PW6B95-D3(BJ)//ωB97X-D3(BJ) predicts that the entrance-channel complex of the gas-phase GaH2(CH3) + BH3 → GaH3 + BH2CH3 exchange reaction (multiplicity: singlet) (remark: not checked against measurements) has a ΔH_298 with respect to the isolated reactants of -152.9 kJ/mol.
HSE06 on r²SCAN geometries predicts that an O atom (bonded to 1 In and 2 Ga; 3.93 Å from the defect) at interstitial H (charge -1; as a hydroxyl; nearest metals Ga at 2.4 Å, In at 2.6 Å, Ga at 2.7 Å, Ga at 2.8 Å and Ga at 3.1 Å) in amorphous In-Ga oxide (In:Ga = 1:2) (remark: such values missed their lab check; a learned potential made the glass; metals trap two of the electrons, and in HSE06 such forms are almost never as stable as charge +1; includes a lasting rearrangement of the glass) has an oxygen-17 quadrupolar coupling C_Q of 3.14 MHz.
HSE06 gives a vacancy–Sn defect pair (V_Si–Sn_Si) in α-quartz SiO2 (total magnetic moment 0 μB for q = -2 and 1 μB for q = -3) (remark: the same atoms are lower as another defect; a lower electronic state was found; it has rearranged away from the named sites; one charge is never the lowest (negative U); an unsure charge correction; from an extrapolated curve; such values missed their lab check) a lattice relaxation energy in charge state -3, starting from the relaxed structure of charge state -2 of 3.64 eV.
PBE0-D3(BJ) on r²SCAN+rVV10 geometries gives the reaction Si-Si + HCl → Si-Cl + H-Si of one molecule with one Si-Si bond in hydrogenated silicon-rich silicon nitride (SRN, a-SiN:H, H atomic fraction 13%) represented by Si52N56H16 (selected Si–Si bond, r = 2.43 Å, low TS energy, attacked Si bound to 3 N and 1 Si, leaving Si bound to 1 H, 2 N and 1 Si at 106°, 110° and 117° to the bond) (remark: the glass is a bond-switching model; the attacked bond doesn't fully break) a theoretical Γ-point band gap of the product supercell of 4.21 eV.
HSE06 on r²SCAN+rVV10 geometries gives orthorhombic antipolar HfO2 (space group No. 61, Pbca) containing lithium on 6.25% of its cation sites and charge-balancing oxygen vacancies on 4.69% of its O sites (zero pressure, one Hf30Li2O61 SQS) (remark: not checked against measurements) a total energy relative to the ferroelectric orthorhombic phase (Pca21) of -2.4 meV per formula unit.
r²SCAN-D4//ωB97X-D3(BJ) predicts that the gas-phase dissociative ionization e⁻ + HfBr(NMe2)2 → HfBr(NMe2) + NMe2⁺ (rearranged) + 2 e⁻ (remark: not checked against measurements; the spin-orbit correction may lower a closed shell slightly too much) has a thermodynamic energy threshold E_thr at 0 K of 9.96 eV.
PBE0-D3(BJ)//ωB97X-D3(BJ) predicts that the gas-phase dissociation Hf(NHMe)(NMe2)3 → Hf(NHMe)(NMe2)2 + NMe2 (remark: not checked against measurements) has a ΔE_diss(0 K) of 3.90 eV.
optB88-vdW//rev-vdW-DF2 gives Ru(CH2C(CH)CH2) adsorbed on Al/Ru-terminated RuAl(110) (remark: the same calculation in rev-vdW-DF2 missed its lab check) an E_f [reference phases: Ru(s), CH4(g), H2(g)] of 4.39 eV.